{"formula": "Si at a Cu site of the [001] Σ5 (310) symmetric tilt grain boundary in θ-CuAl2", "case": "one solute atom per 0.91 nm²", "xc": "RPBE", "remark": "not checked against measurements", "ΔE_seg for the lowest-energy segregation site, bulk CuAl2 substitutional reference (negative = attractive) [eV]": 0.01}